First-principles data

| Compound | Symmetry | System | Theory | Reaction energy for hydrolysis to NH₃ [eV per H₂O] |
|---|---|---|---|---|
| ScZrN | P-6m2 | anion: N | r²SCAN | -3.97 |
| gamma-Nb₄N₃ | - | anion: N | r²SCAN | -0.91 |